Computed values

Task: estimate the r²SCAN ΔSCF on r²SCAN+rVV10 geometries result for a surface Ta atom (bonded to H and 3 N; level with the adsorbate-free surface's top heavy atom) beside reacted MeOH (split into CH3O (on Ta) and H (on Ta)) on bare θ-TaN(0001), ending in Ta (adsorption density 1.12 nm⁻²) (remark: its lab check passed, but had no case like this; the surface is metastable, as it has a lower form; other products may be lower).
Answer: core-level Ta 4f7/2 binding-energy shift (relative to the substrate's own line) -0.96 eV, initial-state part of the Ta 4f7/2 shift (relative to the substrate's own line) -0.51 eV and final-state (screening) part of the Ta 4f7/2 shift (relative to the substrate's own line) -0.45 eV